{"compound": "V_O near the a-HfO₂/a-InGa₃Zn₂O₈ interface", "system": "2.0 Å from interface 1 in a-HfO₂, coordinated by 3 Hf and 1 Zn", "method": "HSE06 hybrid DFT", "remark": "one site in one model; one charge is only metastable; includes a wider rearrangement of the stack; a lower structure may be missing; this method missed its lab check; includes rebonding", "mass-weighted displacement ΔQ between the charge states (+2/0) [amu^½ Å]": 20.9}
{"compound": "Ir(111), with a quarter layer of O in fcc hollows (2×2)", "system": "Ga atom (bonded to 3 C, and to O of the surface) of intact adsorbed GaEt3, coverage 0.98 per nm²", "method": "r²SCAN ΔSCF on r²SCAN+rVV10 geometries", "remark": "its lab check passed, but had no case like this; its calibration, in a metal, may not carry over; at best metastable, as a reacted form is lower", "core-level Ga 2p3/2 binding energy (from the Fermi level, calibrated to one measured line) [eV]": 1115.53}
{"compound": "Al1 N1", "space_group": "P6₃mc, No. 186", "system": "wurtzite, uniaxial tension along [101̄0], all other stress components relaxed", "method": "r2SCAN meta-GGA", "volume change (at 1% tensile strain) [%]": 0.5, "volume change (at 2.5% tensile strain) [%]": 1.3, "volume change (at 5% tensile strain) [%]": 2.6, "volume change (at 7.5% tensile strain) [%]": 3.9, "volume change (at 10% tensile strain) [%]": 5.1, "volume change (at 12.5% tensile strain) [%]": 6.2}
{"compound": "monoclinic ZrO₂", "system": "sulfur replacing oxygen (S_O), O site, CN = 3 (Zr), d_avg = 2.09 Å, M = 0 μB (q = +4), 1 μB (q = +3)", "method": "DD-r²SCAN", "remark": "it has rearranged away from the named sites; one charge is never the lowest (negative U); a lower electronic state was found; the host also self-traps holes; such values missed their lab check", "vertical photoionization energy (hole release from charge +4) [eV]": 4.41}
{"compound": "C₂H₄(ads) → 2 CH₂(ads) on CoSi₂(111) with Si termination", "method": "optB88-vdW//rev-vdW-DF2", "remark": "the same calculation in rev-vdW-DF2 missed its lab check; the barrier may be too low, as DFT didn't follow the whole path", "activation barrier from the adsorbed reactant [eV]": 0.66, "energy of the transition state relative to the gas-phase reactant [eV]": 0.03}
{"compound": "amorphous SiO2 with 4.1 OH per nm²", "system": "etch step (*O)2SiF2 + HF(g) + iPrOH(g) → (*O)SiF3 + *OH + CH3(CH(CH3)(OH))(g) (HF breaking the Si-O back bond, with iPrOH as the proton's relay; once the site has reacted with 1 HF), at the Si that starts bonded to F at 1.57, F at 1.58, O at 1.60 and O at 1.61 Å, whose 1.61 Å bond breaks, 1.45 nm² cell", "method": "transition-state theory on RPBE//r²SCAN+rVV10", "remark": "r2SCAN+rVV10 missed its lab check on barriers; one patch of a glass that a learned potential made; one site of one small amorphous model; the products lie above the transition state; the surface is metastable, as it has a lower form", "log10 of the rate constant of crossing the barrier in s⁻¹ (from the adsorbed state, 25 °C)": -0.4, "log10 of the rate constant of crossing the barrier in s⁻¹ (from the adsorbed state, 250 °C)": 5.4}
{"compound": "a-InGaZnO₄ (low density, 4.75 g/cc)", "system": "Ga atom (bonded to 4 O; 3.88 Å from the defect) at an O vacancy (charge 0; the missing O was bonded to 1 In, 2 Ga and 1 Zn; nearest metals Ga at 1.6 Å, In at 2.1 Å, Ga at 2.2 Å, Zn at 2.5 Å and Ga at 2.9 Å)", "method": "HSE06 on r²SCAN geometries", "remark": "such values missed their lab check; a learned potential made the glass", "quadrupole coupling C_Q of ⁷¹Ga [MHz]": 9.0}
{"compound": "trifluoroacetylacetone (enol) adsorbed on Si(100)-(2×1), with one Cl on each dimer atom", "system": "adsorbed as the whole molecule, 0.85 per square nanometre", "method": "r²SCAN+rVV10", "deformation energy of the surface [eV]": 0.00, "deformation energy of the adsorbate [eV]": 0.01, "interaction energy of the deformed adsorbate and surface [eV]": -0.39, "nonlocal dispersion term of the adsorption energy [eV]": -0.28}